DFT results

Within rev-vdW-DF2, the reaction Ir(MeCp)(cod)* + O* → Ir(cyclo[CCH2CH2CHCHCH2CH2CH])(MeCp)* + OH* on Ir(211) precovered with 7.7 O per nm² (1.82 nm² cell, cod: 1,5-cyclooctadiene) (remark: this method missed its lab check on clean surfaces' barriers; an adsorbed state may be short-lived) is found to have an activation energy relative to the separately adsorbed reactants of 1.43 eV.